Computed values

Ba5Bi3 (P63/mcm), (10-10) surface | r2SCAN+rVV10 (remark: may be polar) | surface energy: 0.59 J/m²
Zn2GeSiN4 (P2_1, no. 4) | HSE06 | calculated lowest direct bandgap: 4.13 eV
CuNa2O2 (Immm, no. 71) | r2SCAN+DMFT at 600 K with no U on the anions, paramagnetic (remark: as a metal, which may be false) | lowest plasmon energy (DMFT, best-conducting or mean polarization): 1.23 eV
antiperovskite InLa3O (Pm-3m, no. 221) | r²SCAN | phonon-limited resistivity at 300 K along the most conductive direction (r2SCAN, with any spin-orbit correction): 26.64 μΩ·cm
Sr3GeN3 (R-3, no. 148) | Boltzmann equation in the hybrid HSE06 | relative coherence contribution to the lattice thermal conductivity at 300 K (BTE, HSE06): 5.18 % | HSE06 Boltzmann-transport lattice thermal conductivity anisotropy (highest/lowest direction) at 300 K: 1.14 | smallest eigenvalue of the HSE06 κl tensor at 300 K: 4.29 W/mK | mean frequency-normalised phonon linewidth at 300 K from HSE06 Boltzmann transport: 2.05 % | direction-averaged lattice thermal conductivity κ_lat at 300 K from the HSE06 phonon BTE: 4.69 W/mK
Cd2Ge2AsP3 (C2, no. 5) | r2SCAN+rVV10 | compression modulus: 73 GPa
half-Heusler BiCuMg (F-43m, no. 216) | PBEsol | volume per atom: 21.2 A^3/atom
Te2Se (P6_3mc, no. 186) | r2SCAN+rVV10 | mass density: 6.07 g/cm³ | energy above the convex hull of competing phases: 56 meV atom⁻¹ | cohesion energy: 2.53 eV/atom